Calculated properties

When the (11-20) surface of V3CoNi2Si3 in P3m1 (7.4 Å film) is calculated with r2SCAN+rVV10, the E_vac − E_F is 4.3 eV.

We ran LDA on the Ba-Pd-Ga compound BaPdGa in No. 198 (remark: doubtful: it includes the strain energy of another functional's geometry) and found that its ΔE_f is -0.7 eV per atom.

We ran SevenNet-l3i5 (machine-learned potential) on Ba2SrFe2PbO9 in No. 164 and found that its Hill shear modulus is 57.31 GPa, its isotropic Young's modulus in the Voigt–Reuss–Hill (VRH) scheme is 147.7 GPa, its elastic stiffness coefficient c11 is 194.5 GPa, its elastic stiffness coefficient c12 is 77.97 GPa, its elastic stiffness coefficient c13 is 76.42 GPa and its elastic stiffness coefficient c33 is 199.9 GPa.

When a (100)-oriented surface of Ti-Ni-Al compound TiNi3Al4 in No. 139 (3.9 Å film) is calculated with PBEsol, the net magnetic moment μ is 0.1 μ_B/atom.